Calculated properties

YGa3 in P63/mmc, #194 / DFT (PBEsol) / formation energy per atom -0.60 eV per atom
Cs2FeCdC6N6 in Fm-3m, #225, neutral C-on-N antisite defect, 32-atom cell, from the pure elements / PET-OMat-S (machine-learned potential) / formation energy E_f 3.69 eV
VTaC2 in R-3m, #166, W replacing vanadium, 25% W / DFT (PBEsol) / lattice parameter a 3.067 Å / c-axis length 14.85 Å / ⟨d⟩ from the doped site to its 6 NNs 2.151 Å / relative variation of the volume per atom 1.910 %
(100)-oriented TaMo2 surface in Fmmm, #69, 4.8 Å film / r2SCAN meta-GGA / surface energy γ 3.49 J m⁻²
(001)-oriented Ti2NbN3 surface in I4/mmm, #139, 19.4 Å film / optB86b-vdW / work function φ 3.48 eV
(001)-oriented rock-salt sodium fluoride surface in Fm-3m, #225, 11.6 Å film / revPBE+D3(BJ) / IP 6.71 eV
(100)-oriented D022 niobium trialuminide surface, 5.7 Å film / optB88-vdW / density of states within about 0.2 eV of the Fermi energy 0.694 states/eV per atom
Ge3Sb6SeS2Te9, isolated sheet / HSE06 hybrid DFT (remark: doubtful: it includes the strain energy of another functional's geometry) / mixing energy relative to isostructural GeSb2SeTe3 and GeSb2STe3 sheets 2.104 meV atom⁻¹
InGaAlAs3 in P3m1, #156 / revPBE / minimum optical phonon frequency ω_min at the Γ point (imaginary modes negative) 45.80 cm^-1
Co3Zn2O8 in P63mc, #186, Cu replacing Zn (4-fold site), 1 in 4 / r2SCAN meta-GGA (remark: doubtful) / substitution energy 2.24 eV
InGaAsSb in R3m, (11-20) surface, 6.6 Å film / r2SCAN meta-GGA / surface energy γ 0.45 J m⁻²
NaLiAg6I8 in F-43m, #216 / DFT (PBEsol) / theoretical energy band gap 1.74 eV
(100)-oriented PdNiGe surface in P4/nmm, #129, 3.6 Å film / PET-OMAD-S (machine-learned potential) / surface energy γ 1.63 J m⁻²
Sn2Ge2P2IBr, isolated sheet / r2SCAN meta-GGA / mixing energy relative to isostructural SnGePI and SnGePBr sheets 1.337 meV atom⁻¹
HfCoNiSi2 in C2/m / DFT (PBEsol) / density of states within about 0.4 eV of the Fermi energy 0.620 states/eV per atom
fcc indium metal / DFT (PBE) / density of states within about 0.4 eV of the Fermi energy 0.476 states/eV per atom
(010)-oriented GaAlAsSb surface in Cm, #8, 6.3 Å film / HSE06@PBE / theoretical minimum direct band gap 1.222 eV
In2PBi in R3m, #160 / PET-MAD-S 1.6 (machine-learned potential) / V/N 31.6 Å^3/atom
rock-salt lead monoselenide in Fm-3m, #225, neutral F in an interstitial position, 32-atom cell, Pb-rich / r2SCAN meta-GGA / formation energy E_f -2.02 eV
rock-salt CaS in Fm-3m, (110) surface, 10.0 Å film / r2SCAN meta-GGA / E_vac − E_CBM 2.15 eV
TiCoNiSi6 in P3m1, #156, neutral Si-site vacancy (next to 3 Co, 1 Ni and 6 Si), 36-atom cell, from the pure elements / PET-OMAD-S (machine-learned potential) / formation energy E_f 2.24 eV
HfVO4 in Cmmm, #65, Ta replacing Hf, 1 in 4 / DFT (PBEsol) (remark: doubtful) / substitution energy 1.25 eV
PdBiSb in P-1, #2 / DFT-LDA (remark: without LO-TO splitting) / highest-frequency Γ mode without LO–TO splitting 181 cm^-1
Cu2Al3 in R-3m, #166 / r2SCAN+D3(BJ) / theoretical energy band gap 0.00 eV